Calculations on KLaSn₂O₆ (Imm2) with r2SCAN yield a volume per atom of 13 A^3/atom.

Calculations on AuGaS₂ (I4̄2d) with MACE-MPA-0 (machine-learned potential) yield a formation enthalpy of -0.4 eV/atom.